1. Mo_Rh substitutional defect 0.8 Å beneath the Si-terminated MnP-type RhSi(011) surface, axes b < a < c: rev-vdW-DF2 (remark: this method missed its lab check on pure metals) energy to replace one rhodium atom with molybdenum using the elemental solids as reservoirs 2.29 eV, ΔE_seg (this site minus the equivalent site at 3.3 Å depth) 0.37 eV
2. bond scission in a free YO(OH) molecule to form YO and OH: r²SCAN-D4//ωB97X-D3(BJ) (remark: not checked against measurements) ΔE_diss(0 K) 4.55 eV
3. sinoite (disilicon dinitride oxide), nearest-neighbor O(N)–H(i) pair, charge +1, spin 1/2, about C1 symmetry, nucleus: H with 2 O at 2.34 to 2.42 Å and 2 N at 2.52 to 2.53 Å, part of the defect and with the most spin: hybrid DFT (HSE06) (remark: this charge is never the stable one) ¹H isotropic hyperfine coupling constant 1418 MHz, electron–nuclear dipolar coupling A_dip of ¹H (A∥ = A_iso + 2A_dip) 1.12 MHz, spin-up minus spin-down electron count in the atom's Voronoi cell 0.853 electrons, s contribution to the site's PAW-sphere spin magnetisation 0.380 electrons
4. clean W(110) surface, inhibitor layer of HCOOH (bound by HCOOH → CHO2* + ½ H2), 1.48 nm² cell: r²SCAN+rVV10 (remark: this method missed its lab check on layers' densities and losses; the full layer is bonded otherwise than a lone molecule) full-layer coverage, until sites run out or further molecules gain over 1.8 eV less than the first 7.4 molecules per nm²
5. gas-phase reaction Ru(dmpd)2 + H2 → Ru(dmpd)H + Hdmpd, dmpd: 2,4-dimethylpentadienyl: CCSD(T)//PBE0-D3(BJ) (remark: not checked against measurements; the saddle lies below the separated products; oxidative addition wasn't searched) enthalpy of activation, ΔH‡, at T = 298 K for a single step, with separated reactants as the zero of enthalpy 108.7 kJ mol⁻¹
6. PHI + H⁻ channel of DEA to gaseous PH2I: r²SCAN-D4//ωB97X-D3(BJ) (remark: not checked against measurements) thermodynamic threshold energy at 0 K 2.42 eV
7. wurtzite gallium nitride, Al(i), charge +3, no free-carrier scattering, averaged over directions: r²SCAN + T-matrix and Boltzmann transport (remark: this method missed its lab check on dopants that give free carriers; the defect's scattering is probably a little low) phonon thermal conductivity at 300 K and a defect density of 1 × 10¹⁷ cm⁻³ 239 W/(m K), lattice thermal conductivity at 300 K for a defect concentration of 1 × 10¹⁸ cm⁻³ 229 W/(m K), lattice thermal conductivity (LTC) with 1 × 10^19 defects/cm^3 at T = 300 K 172 W/(m K), lattice thermal conductivity at 300 K for a defect concentration of 1 × 10²⁰ cm⁻³ 76.7 W/(m K)
8. Si-Ge bond breaking by F⁻(aq) in SiGe modeled as a SiH(GeH3)F-GeH3 cluster, 3 further explicit waters, etchant at 1 mol/L, associative path: ωB97M-V/C-PCM//B3LYP-D4 (remark: this method missed its lab check) Gibbs free energy of the reactant complex relative to the separated reactants at 25 °C 32.4 kJ mol⁻¹, ΔG(INT1, adduct) at 25 °C relative to separated reactants -3.6 kJ mol⁻¹, ΔG(isolated reactants → transition state 2) for cleavage of the Si–Ge bond at 25 °C 26.0 kJ mol⁻¹, relative Gibbs energy ΔG of INT2 (bond cleaved, incoming group bound to the central atom, 25 °C, separated reactants as zero) 19.8 kJ mol⁻¹, free energy of the third intermediate, with the bond cleaved and a new group attached to the centre, with respect to the isolated reactants at 25 °C 21.8 kJ mol⁻¹, ΔG(TS4) vs. separated reactants (H transfer, 25 °C) 20.1 kJ mol⁻¹
9. cobalt monosilicide (CoSi) in P2_13, F substituting for Co in an off-center position: RPBE + defect scattering theory (remark: not checked against measurements; only the initial slope, as a whole at.% may add far less; may not be converged with the cell's size) specific residual resistivity (dilute limit) 762 μΩ cm per at.%
10. Si-terminated hexagonal MoSi2(10-11) with adsorbed SiBr2I2: optB88-vdW//rev-vdW-DF2 (remark: the same calculation in rev-vdW-DF2 missed its lab check on binding energies) ΔG of adsorption at 200 °C and a pressure of 10 Pa, harmonic adsorbate model 0.57 eV, ΔG of adsorption at 300 °C and a pressure of 10 Pa, harmonic adsorbate model 0.85 eV, ΔG of adsorption at 400 °C and a pressure of 10 Pa, harmonic adsorbate model 1.12 eV
11. clean Si0.25Ge0.75(001)-2×1, gain peak (mostly the Si-H stretch of SiH bonded to two Ge and Si) in the infrared difference spectrum (after less before, reacting groups only, field normal to the surface, 20 cm-1 line width) of the step Si2H6(g) → Si2H5* + H* (at the two atoms of one dimer (bare Si and bare Si)), 2.5 nm² cell: r²SCAN+rVV10 (remark: not checked against measurements; this method's intensities are noisy on Si and Ge, and weak ones by twofold or more; the product may have lower forms) height-matched single-line IR intensity gained per simulation cell 10 km/mol
12. gas-phase reaction WOCl4(NCMe) → WOCl4 + MeCN, NCMe: acetonitrile: r²SCAN-D4//PBE0-D3(BJ) (remark: this method missed its lab check) bond strength as the dissociation enthalpy at T = 298 K 60.0 kJ mol⁻¹